| compound | system | theory | remark | result |
|---|---|---|---|---|
| vitreous As<sub>2</sub>Se<sub>3</sub> | reaction Se-Se + H2 → Se-H + H-Se of one molecule with one Se-Se bond, at one 2.36 Å bond picked as typical, with the attacked Se bonded to 1 Se and 1 As, and the leaving Se to 1 Se and 1 As at an angle of 108° to the bond, at the transition state | r2SCAN+rVV10 | a learned potential made the glass; other bonds change too | imaginary wavenumber with the rest of the glass held still 223 cm-1; distance from the attacked Se to the leaving Se 4.08 Å; distance from the attacked Se to the molecule's attacking H 2.04 Å; distance from the molecule's attacking H to the transferred H 0.83 Å; distance from the leaving Se to the transferred H 1.96 Å |
| vitreous HfSiO<sub>4</sub> | reaction Hf-O + CH3OH → Hf-OCH3 + H-O of one molecule with one Hf-O bond, at one 2.11 Å bond picked as typical, with the attacked Hf bonded to 6 O, and the leaving O to 1 Si and 2 Hf at angles of 92° and 135° to the bond, at the transition state | r2SCAN+rVV10 | a learned potential made the glass; other bonds change too; the attacked bond doesn't fully break | imaginary wavenumber with the rest of the glass held still 491 cm-1; distance from the attacked Hf to the leaving O 2.45 Å; distance from the attacked Hf to the molecule's O 2.23 Å; distance from the molecule's O to the transferred H 1.72 Å; distance from the leaving O to the transferred H 0.98 Å |
| amorphous organosilicate dielectric (SiCOH) containing one -CH3 group per silicon atom (simulated as Si<sub>22</sub>C<sub>22</sub>O<sub>33</sub>H<sub>66</sub>) | reaction Si-O + CH3OH → Si-OCH3 + H-O of one molecule with one Si-O bond, at one 1.63 Å bond picked as typical, with the attacked Si bonded to 3 O and 1 C, and the leaving O to 2 Si at an angle of 130° to the bond, at the transition state | r2SCAN+rVV10 | the glass is a bond-switching model | imaginary wavenumber with the rest of the glass held still 448 cm-1; distance from the attacked Si to the leaving O 1.98 Å; distance from the attacked Si to the molecule's O 1.84 Å; distance from the molecule's O to the transferred H 1.10 Å; distance from the leaving O to the transferred H 1.31 Å |
| borophosphosilicate glass (Si<sub>28</sub>B<sub>6</sub>P<sub>4</sub>O<sub>75</sub>, B:P:Si = 3:2:14) | reaction B-O + HBr → B-Br + H-O of one molecule with one B-O bond, at one 1.36 Å bond picked as typical, with the attacked B bonded to 3 O, and the leaving O to 1 B and 1 Si at an angle of 137° to the bond, at the transition state | r2SCAN+rVV10 | the glass is a bond-switching model; the attacked bond doesn't fully break | imaginary wavenumber with the rest of the glass held still 760 cm-1; distance from the attacked B to the leaving O 1.46 Å; distance from the attacked B to the molecule's Br 2.85 Å; distance from the molecule's Br to the transferred H 1.83 Å; distance from the leaving O to the transferred H 1.18 Å |